Calculated properties

With r²SCAN, we obtain for a Ga atom (bonded to 5 O; 3.68 Å from the defect) at interstitial H (charge +1; as a hydroxyl; nearest metals Ga at 2.4 Å, Ga at 2.5 Å, Zn at 2.8 Å, In at 3.4 Å and Zn at 3.5 Å) in amorphous 1:3:6 indium-gallium-zinc oxide (remark: such values missed their lab check; a learned potential made the glass) a quadrupole coupling C_Q of ⁷¹Ga of 26.5 MHz and a field-gradient asymmetry η of 0.56.
With RPBE, we obtain for Pb/Pt(100) (single adatom) (remark: the same calculation in r2SCAN+rVV10 missed its lab check on metal adatoms) an adsorption energy from the free atom (negative if bound) of -4.661 eV.
Calculations on the reaction H2S(g) → S(surface) + H2(g) on Au(100) surface carrying 3.0 adsorbed sulfur atoms per nm², with no termination before adsorption (cell area 1.34 nm²) with rev-vdW-DF2//r2SCAN+rVV10 (remark: r2SCAN+rVV10 missed its lab check) yield a mean reaction energy (from zero up to this coverage) of -0.61 eV.
With r2SCAN+rVV10, we obtain for a 3-atom Re cluster on monolayer 1T-PtSe2 (unreacted with the surface) (remark: this method missed its lab check; rests on an intact structure that is metastable against reacting with the surface; the flat form isn't level) an energy of the heaped or upright form less the flat-lying form of -0.55 eV.
Calculations on a Zn atom (neighbours O at 1.97, 2.00 and 2.00 Å; H at 1.67 Å; nearest metal Zn at 3.02 Å; 1.67 Å from the defect) at an O vacancy holding two H (charge 0; as two H on metals; the missing O was bonded to 2 In and 2 Zn; nearest metals In at 2.0 Å, Zn at 2.1 Å, Zn at 2.2 Å, In at 2.9 Å and Ga at 3.1 Å) in amorphous In-Ga-Zn oxide (In:Ga:Zn = 1:1:4) with HSE06 on r2SCAN geometries (remark: such values missed their lab check; a learned potential made the glass) yield a quadrupole coupling C_Q of ⁶⁷Zn of 16.7 MHz and a field-gradient asymmetry η of 0.88.
Calculations on the band of the rock of CH3 bonded to Si (the 3rd highest in wavenumber of 3 such; one mode per cell) at the reacting site before the step O-SiMe3* + MgCp2 → O-Mg(C5H5)* + Si(C5H5)Me3 (earlier: SiMe3(NMe2) binds at O-H and loses NMe2 as HNMe2) on α-cristobalite SiO2(101) with 4.9 single silanols per nm² (1.6 nm² cell) with PBEsol (remark: not checked against measurements; less sure, as it couples to atoms that were held; rough, from few k-points) yield an infrared intensity (per cell, summed over both in-plane directions) of 1.4 km/mol.
With PBEsol, we obtain for Zn diffusion along the coincidence-site-lattice interface between Cu(111) and Ta-terminated WC-structured TaN(0001) (4:3 lattice match, 30° rotation, strains of -0.6% and -0.6% in TaN) (remark: the same calculation in r2SCAN missed its lab check; an idealized interface) an energy of the substitutional Zn above the most stable state of Zn there of 0.00 eV and an energy of the pair of substitutional Zn and a vacancy on Cu sites above the most stable state of Zn there of 0.68 eV.
With PBEsol on HSE06 geometries, we obtain for the Ge-Ge pair (Ge_Si–Ge_Si) in beta-Si3N4 (P63/m, #176) (charge -1, spin 1/2, about C1 symmetry, nucleus: Ge with 4 N at 1.81 to 1.83 Å, part of the defect, 3.2 Å from the atom with the most spin) (remark: this charge is never the stable one; the isotropic part lacks core polarization) an isotropic ⁷³Ge hyperfine coupling a of -1.87 MHz and an axial ⁷³Ge hyperfine coupling b (A∥ = a + 2b) of -0.23 MHz.
Calculations on the etch step *RuO + *F → RuOF(g) (the Ru is an adatom, and takes F from the terrace) on Ru(10-10) with a terrace F coverage of 4.4 nm⁻² (cell area 0.92 nm²) with RPBE//r2SCAN+rVV10 (remark: not checked against measurements; its electronic state is in doubt; r2SCAN+rVV10's magnetism here may be an artefact) yield a reaction energy (to the adsorbed products, before desorption) of 0.10 eV and a reaction energy (to the adsorbed product in its lowest form found) of -0.58 eV.
With HSE06 on r2SCAN geometries, we obtain for an O atom (neighbours Ga at 1.88 Å (which has 4 O), Ga at 1.88 Å (4 O), Ga at 1.94 Å (4 O); 2.22 Å from the defect) at an O vacancy (charge +2; the missing O was bonded to 2 In and 2 Ga; nearest metals Ga at 1.7 Å, Ga at 2.2 Å, In at 2.5 Å, In at 2.9 Å and Ga at 3.1 Å) in amorphous In-Ga oxide (In:Ga = 1:5) (remark: such values missed their lab check; a learned potential made the glass; includes a lasting rearrangement of the glass) a quadrupole coupling C_Q of ¹⁷O of 5.80 MHz and a field-gradient asymmetry η of 0.50.
With LAK on r2SCAN geometries, we obtain for a Zn atom (bonded to 4 O; 2.64 Å from the defect) at interstitial H (charge -1; as a hydroxyl; nearest metals Zn at 2.6 Å, In at 2.8 Å, Ga at 2.8 Å, In at 2.8 Å and Zn at 2.9 Å) in amorphous 3:1:2 indium-gallium-zinc oxide (remark: such values missed their lab check; a learned potential made the glass; it may ionize in a larger cell; metals trap two of the electrons, and in HSE06 such forms are almost never as stable as charge +1) a quadrupole coupling C_Q of ⁶⁷Zn of -27.9 MHz.
Calculations on an O atom (neighbours Ga at 1.92 Å (which has 4 O), Ga at 2.02 Å (4 O), In at 2.32 Å (6 O), In at 2.41 Å (7 O); 2.63 Å from the defect) at an O vacancy with one H 4.4 Å away (charge +1; as H on metal; the missing O was bonded to 1 In and 2 Ga; the metals nearest to the vacant site are Ga at 2.1 Å, Ga at 2.5 Å, In at 2.7 Å, In at 3.1 Å and Ga at 3.2 Å) in In-Ga-O in the amorphous phase (In:Ga at. ratio 2:1) with r²SCAN (remark: such values missed their lab check; a learned potential made the glass; the sign means little, as η is near 1) yield a quadrupole coupling C_Q of ¹⁷O of 2.74 MHz and a field-gradient asymmetry η of 0.85.
With rev-vdW-DF2, we obtain for the reaction MoO2Cl2* → MoO2Cl* + Cl* on Si-terminated Mo3Si(110) precovered with 11.8 O per nm² (1.35 nm² cell) (remark: the layer has a lower arrangement that the search missed; the surface itself rearranges; the layer rearranges into a higher form than its reference, and a lower one may exist) a Mo-Cl distance in the transition state (breaking bond) of 3.31 Å, a magnitude of the transition state's imaginary frequency (rigid slab) of 37 cm-1, a net Bader charge on the adsorbate in the transition state of -2.29 e and a zero-point correction to the forward barrier of 0.00 eV.
Calculations on the reaction Si-H* + Sb(NMe2)3 → Si-Sb(NMe2)2* + HNMe2 (ligand exchange on a hydrogen-ended surface) on H-terminated Si(100)-(2×1) with one H per dimer atom (surface supercell of 1.18 nm²) with transition-state theory on HSE06-D3(BJ)//r2SCAN+rVV10 (remark: not checked against measurements) yield a log10 of the rate constant of crossing the barrier in s⁻¹ (from the adsorbed state, 100 °C) of 5.7, a log10 of the rate constant of crossing the barrier in s⁻¹ (from the adsorbed state, 200 °C) of 7.1, a log10 of the rate constant of crossing the barrier in s⁻¹ (from the adsorbed state, 300 °C) of 8.1 and a log10 of the rate constant of crossing the barrier in s⁻¹ (from the adsorbed state, 400 °C) of 8.7.
With HSE06, we obtain for the F-N pair (F_O–N_O) in anatase TiO2 (charge +1, spin 1/2, about Cs symmetry, nucleus: N with 3 Ti at 2.00 to 2.05 Å, part of the defect and with the most spin) (remark: this charge is never the stable one) a net p spin on the atom (in its PAW sphere) of 0.535 electrons.
Calculations on the dissociation step *Ti(CH2)(CH3) → *Ti(CH3) + *CH2 on the (0001) facet of Ti5Si3 terminated by both Si and Ti with harmonic transition-state theory on r2SCAN+rVV10//rev-vdW-DF2 (remark: the same calculation in rev-vdW-DF2 missed its lab check on barriers; run without spin, with rev-vdW-DF2's change with spin added; the program warned about an electronic state) yield a log10 of the forward rate constant in s⁻¹ (200 °C) of 12.4, a log10 of the forward rate constant in s⁻¹ (300 °C) of 12.5, a log10 of the forward rate constant in s⁻¹ (400 °C) of 12.6 and a log10 of the backward rate constant in s⁻¹ (300 °C, per site at unit coverages) of 9.5.